Calculated properties

[r²SCAN] Al3Mg7 [C2/m]: volume-specific absorption cross-section σ_abs/V of a small sphere in H₂O (400–700 nm) = 5.1 μm²/μm³, volume-specific absorption cross-section σ_abs/V of a small sphere in H₂O (700–1350 nm) = 1.5 μm²/μm³
[r²SCAN] AlO6PtSr2 [P-1]: volume-specific absorption cross-section σ_abs/V of a small sphere in H₂O (400–700 nm) = 3.1 μm²/μm³, volume-specific absorption cross-section σ_abs/V of a small sphere in H₂O (700–1350 nm) = 5.5 μm²/μm³
[r²SCAN] CuGa4Sr [Cmcm]: volume-specific absorption cross-section σ_abs/V of a small sphere in H₂O (400–700 nm) = 12 μm²/μm³, volume-specific absorption cross-section σ_abs/V of a small sphere in H₂O (700–1350 nm) = 2.8 μm²/μm³
[r²SCAN] NiAl [R-3]: volume-specific absorption cross-section σ_abs/V of a small sphere in H₂O (400–700 nm) = 14 μm²/μm³, volume-specific absorption cross-section σ_abs/V of a small sphere in H₂O (700–1350 nm) = 5.3 μm²/μm³
[r2SCAN+rVV10] RhS2Br12 [R-3m]: volume-specific absorption cross-section σ_abs/V of a small sphere in H₂O (400–700 nm) = 11 μm²/μm³, volume-specific absorption cross-section σ_abs/V of a small sphere in H₂O (700–1350 nm) = 2.0 μm²/μm³
[r²SCAN] Co2Si3P [P-4m2]: volume-specific absorption cross-section σ_abs/V of a small sphere in H₂O (400–700 nm) = 13 μm²/μm³, volume-specific absorption cross-section σ_abs/V of a small sphere in H₂O (700–1350 nm) = 12 μm²/μm³
[r²SCAN] Ir5PdY6 [Immm]: volume-specific absorption cross-section σ_abs/V of a small sphere in H₂O (400–700 nm) = 25 μm²/μm³, volume-specific absorption cross-section σ_abs/V of a small sphere in H₂O (700–1350 nm) = 4.7 μm²/μm³
[r²SCAN] Nb3W2Mo2 [R-3m]: volume-specific absorption cross-section σ_abs/V of a small sphere in H₂O (400–700 nm) = 11 μm²/μm³, volume-specific absorption cross-section σ_abs/V of a small sphere in H₂O (700–1350 nm) = 3.9 μm²/μm³